Simulation summary

At the HSE06 (VASP, on relaxed structures, force limit: 0.02) level, a-SiO2 model C with Sb migrating around site 60 along O-Si(IV)-O (Si-O-Si = 131° and 129°) shows a migration barrier of 1.87 eV.